Simulation summary

[MoOF$_{3}$(OH)$_{2}$]²⁻(aq), octahedrally coordinated, doublet spin state
functional: B3LYP-D4/C-PCM with no outer waters
highest harmonic wavenumber: 3772 cm-1